First-principles data

## Zr5TiZn6(010) surface (Cmmm), film thickness 13.8 Å
DFT-r2SCAN results
average DOS within approximately ±0.2 eV of the Fermi level: 0.601 states/eV per atom

## rock-salt yttrium monoantimonide(001) surface (Fm-3m), film thickness 12.2 Å
DFT-PBEsol results
average DOS within approximately ±0.2 eV of the Fermi level: 0.134 states/eV per atom

## Sr4RhAg2, (110) film, about 13 Å thick (on the ordered crystal's own axes)
DFT-PBEsol results
average DOS within approximately ±0.2 eV of the Fermi level: 0.677 states/eV per atom

## MgScS2(11-20) surface (R-3m), film thickness 9.0 Å
DFT (LDA) results
average DOS within approximately ±0.2 eV of the Fermi level: 0.597 states/eV per atom

## Co5Ag3 (Imm2)
DFT-PBEsol results
average DOS within approximately ±0.2 eV of the Fermi level: 1.034 states/eV per atom
degree of spin polarisation around EF: -68.94 %
isotropic shear modulus μ (Hill approximation): 54.86 GPa
polycrystalline Young's modulus (Hill): 148.9 GPa
highest spin moment of any atom: 1.760 μB
VRH Poisson's ratio: 0.357

## Hf2CSe(11-20) surface (R3m), film thickness 10.1 Å
vdW-DF3-opt2 results
average DOS within approximately ±0.2 eV of the Fermi level: 0.386 states/eV per atom

## Hf2Pd3Ag(110) surface (P4mm), film thickness 9.7 Å
DFT-HSE06 results
average DOS within approximately ±0.2 eV of the Fermi level: 0.481 states/eV per atom

## LaPtAs(11-20) surface (P-6m2), film thickness 6.5 Å
DFT-PBEsol results
average DOS within approximately ±0.2 eV of the Fermi level: 0.446 states/eV per atom